Lu2CdS4 thiospinel: calculated and measured properties

Density
- calculated, LDA: 6.117 g/cm³
- calculated, HSE06: 5.74 g/cm³
- calculated, r²SCAN+rVV10: 5.87 g/cm³
- calculated, PBE: 5.7 g/cm³
- calculated, PBEsol: 5.967 g/cm³
- calculated, r²SCAN: 5.8 g/cm³
- lab: 5.91 g/cm³ (spinel, calculated from lattice parameters)
- lab: 5.85 g/cm³ (spinel)